DFT results

| Crystal | Space group | Functional | Remark | Highest zone-center phonon [cm-1] |
|---|---|---|---|---|
| ZnHgSe₂ | P3m1 | DFT-HSE06 | without LO-TO splitting | 221 |